DFT results

- wurtzite aluminum nitride, Ga-vacancy pair (GaAl–VN), charge 0, spin 1/2, about C1 symmetry, nucleus: Al with 3 N at 1.87 to 1.90 Å, 3.13 Å from the atom with the most spin: HSE06 (remark: the isotropic part lacks core polarization) smallest-magnitude principal component of A(²⁷Al) 120 MHz, principal ²⁷Al hyperfine coupling of second-largest magnitude 121 MHz, ²⁷Al principal hyperfine constant A_ii (largest in magnitude) 157 MHz
- alpha-Al2O3 (space group R-3c), Tc on Al's site, charge +3, spin 1/2, about C1 symmetry, nucleus: Al with 6 O at 1.81 to 2.08 Å, 3.61 Å from the atom with the most spin: HSE06 (remark: the isotropic part lacks core polarization) smallest-magnitude principal component of A(²⁷Al) 3.47 MHz, principal ²⁷Al hyperfine coupling of second-largest magnitude 3.63 MHz, ²⁷Al principal hyperfine constant A_ii (largest in magnitude) 7.25 MHz